| crystal | space group | theory | volume per atom [Å^3/atom] |
|---|---|---|---|
| Hg2Sn2BiAs3 | C2 | PBEsol | 29.7 |